Crystal  System  Theory  Remark  Result
the reaction Al(N(CH3)2)2* + TiI4* → Al(N(CH3)2)2I* + TiI3* on Al-terminated Al3Ti(110)  -  r2SCAN+rVV10//rev-vdW-DF2  this method puts whole depositions too far uphill; may include the slab's own magnetism  ΔrE for separately adsorbed species -0.23 eV
decomposition of adsorbed CH2CNCH2 to adsorbed CH2N and adsorbed CH2C on Al/Rh-terminated RhAl(110)  -  optB88-vdW//rev-vdW-DF2  not checked against measurements  ΔrE for separately adsorbed species 0.01 eV
transfer of one H atom from adsorbed C6H6 to the Ir(211) surface to leave adsorbed cyclo[CCHCHCHCHCH]  -  rev-vdW-DF2  not checked against measurements  ΔrE for separately adsorbed species 0.11 eV
reaction cyclo[C(C(C)2)CCC(CH3)(O)CHCH]* → cyclo[C(CC)CCC(CH3)(O)CHCH]* + C* on Ru(10-11)  -  optB88-vdW//rev-vdW-DF2  not checked against measurements  ΔrE for separately adsorbed species -0.67 eV
reaction Rh(EtCp)(cod)* → Rh(cyclo[CH2CH2CHCHCH2CHCHCH])(EtCp)* + H* on Rh(211)  cod: 1,5-cyclooctadiene  r2SCAN+rVV10//rev-vdW-DF2  this method puts whole depositions too far uphill; the slab's lower magnetic state isn't used  ΔrE for separately adsorbed species -1.14 eV
clean W(110) surface  reaction Mo(CO)6 → Mo(CO)5* + CO* at a full inhibitor layer of trimethoxy(propyl)silane (bound by Si(nPr)(OMe)3 → SiC5H13O2* + CH2O* + ½ H2; 2.0 per nm²), lateral cell area: 1.48 nm²  rev-vdW-DF2//r2SCAN+rVV10  not checked against measurements; other bonds change too; the inhibitors move aside, over an unknown barrier  ΔE_rxn (separated reactants → adsorbed products) -1.22 eV
elementary step CH3OH* → CH2OH* + H* on the Si-terminated (011) surface of MnP-type RhSi (axes b < a < c)  -  rev-vdW-DF2  not checked against measurements  ΔrE for separately adsorbed species 0.31 eV
methyl-terminated amorphous SiO2 with residual OH (2.8 Si-CH3 and 1.4 OH per nm²), a model of SiOCH  reaction [C4H12NSi]* + Ru(cymene)(chd) → [C4H12NSi]Ru(cymene)* + chd (Ru(cymene)(chd) = (1,3-cyclohexadiene)(p-cymene)ruthenium) at a full inhibitor layer of bis(dimethylamino)dimethylsilane (bound by SiMe2(NMe2)2 + H* → SiC4H12N* + C2H7N; 0.7 per nm²), lateral cell area: 1.45 nm²  rev-vdW-DF2//r2SCAN+rVV10  not checked against measurements; one patch of a glass that a learned potential made; the slab may have a lower form  E(separated products) − E(separated reactants) 2.16 eV
ScCl3(a) → ScCl2(a) + Cl(a) on Al3Sc(111)-Al/Sc  -  r2SCAN+rVV10//rev-vdW-DF2  this method puts whole depositions too far uphill  ΔrE for separately adsorbed species 0.67 eV
otherwise H-covered Si(110)  reaction BH3(g) → BH2* + H* (dissociative adsorption) at two bonded surface atoms (bare Si and bare Si), 1.25 nm² cell  HSE06-D3(BJ)//r2SCAN+rVV10 with a ωB97M-V cluster correction  not checked against measurements  energy of the product relative to the separated reactants -2.12 eV
Hf2Si2O5N2 (amorphous)  reaction Hf-O + HF → Hf-F + H-O of one molecule with one Hf-O bond, one reaction site chosen for its low-lying saddle point, scissile bond 2.04 Å, target Hf with a first shell of 2 N and 3 O, leaving O shared by 3 Hf at 100° and 143° to the scissile bond  rev-vdW-DF2 on r2SCAN+rVV10 geometries  the same calculation in r2SCAN+rVV10 missed its lab check on reaction energies; a learned potential made the glass; the search is unsure in glasses with a metal; the attacked bond doesn't fully break  energy of the product minus that of the free molecule plus the empty glass -0.97 eV
Ta(110) at a terrace loading of 3.3 Br/nm²  etch step *TaBr3 + *Br → TaBr4(g) (the Ta is an adatom, and takes Br from the terrace), lateral cell area of 1.23 nm²  r2SCAN+rVV10  not checked against measurements; the open-shell product is less sure  energy of reaction with the products at infinite separation 5.75 eV; energy to desorb the gaseous product from its lowest-energy adsorbed form found 5.45 eV
otherwise bare GaN(10-10)  reaction C2H5* + H* → C2H6(g) (recombinative desorption) at two bonded surface atoms (Ga-C2H5 and N-H), 1.32 nm² slab cell  RPBE//r2SCAN+rVV10  not checked against measurements  E_rxn to fully separated products 0.96 eV; surface reaction energy excluding product desorption 1.16 eV; desorption energy of the gaseous product -0.20 eV
HfO2 (amorphous, bare surface)  reaction HfCl4 → HfCl3* + Cl*, lateral cell area: 1.19 nm²  optB88-vdW//r2SCAN+rVV10  not checked against measurements; one patch of a glass that a learned potential made; other bonds change too  ΔE_rxn (separated reactants → adsorbed products) -3.66 eV
surface reaction MoF2(ads) + H(ads) → MoF(ads) + HF(ads) on Mo(111)  -  RPBE//rev-vdW-DF2  this method puts whole depositions too far uphill  ΔrE for separately adsorbed species 1.56 eV
reaction CH3Cl* → CH3* + Cl* on Si-terminated ZrSi2(021) (axes c < a < b)  -  optB88-vdW//rev-vdW-DF2  not checked against measurements  ΔrE for separately adsorbed species -2.37 eV